- ordered AgGa0.5Al0.5O2 (C2/m), at 20 GPa: HSE06@PBE computed smallest valence-to-conduction band gap at the same k-point 3.181 eV
- BiSb3SeTe5 (R3m), +1.5% shear, axes [100] and [010]: PBE+D4 (remark: doubtful: the gap is so narrow that the bands may be crossed or inverted) computed smallest valence-to-conduction band gap at the same k-point 0.073 eV